DFT results

## ordered Hg0.25Cd0.75S [P-43m]
G₀W₀@r2SCAN, before the exciton results
one-shot GW bandgap before subtracting the exciton binding energy: 1.77 eV

## LiAlMo2O8 [P-1]
G₀W₀@r2SCAN, before the exciton results
one-shot GW bandgap before subtracting the exciton binding energy: 6.07 eV